Computed values

Calculations on the PtClI(CO)2 + HI → PtI2(CO)2 + HCl protolysis transition state in the gas phase (on the singlet potential energy surface) with ωB97X-D3(BJ) yield a d(Pt–Cl) of the breaking bond of 2.52 angstrom, a Mayer bond order (MBO) of the Pt–Cl bond being broken of 0.46, a d(H–I) of the breaking bond of 1.95 angstrom, a Mayer bond order (MBO) of the H–I bond being broken of 0.44, a r(Pt–I) for the bond being formed of 2.93 angstrom and a Pt–I Mayer bond order (forming bond) of 0.37.